First-principles data

| Compound | System | Theory | Remark | VBM of the upper half of the slab vs. vacuum [eV] | Conduction band minimum of the slab's upper half relative to vacuum [eV] |
|---|---|---|---|---|---|
| initially bare C-type (bixbyite) Y$_{2}$O$_{3}$(111) after HBr adsorption to a surface coverage of 9.3 per square nanometer | 1.94 nm² cell | HSE06//r²SCAN+rVV10 | a rebuilt layer, which a real surface needn't reach | -7.62 | -2.34 |
| 4H-SiC(000-1), with one H on each top C atom, after adsorbing 8.1 H per nm² | 0.98 nm² cell | r²SCAN+rVV10 | a rebuilt layer, which a real surface needn't reach; on the hexagonally stacked one of this polytype's two terraces; this method missed its lab check on level shifts | -4.71 | -1.78 |
| InP (110) surface, bare before adsorption, with 8.2 × 10¹⁴ I atoms/cm² adsorbed | 1.47 nm² cell | HSE06//r²SCAN+rVV10 | a rebuilt layer, which a real surface needn't reach; r2SCAN+rVV10 missed its lab check on level shifts | -6.99 | -5.43 |
| Ge(111) terminated with 1 ML H (one per top Ge atom) and carrying an extra 6.4 H/nm² | 1.25 nm² cell | r²SCAN+rVV10 | a rebuilt layer, which a real surface needn't reach; this method missed its lab check on level shifts | -4.59 | -3.65 |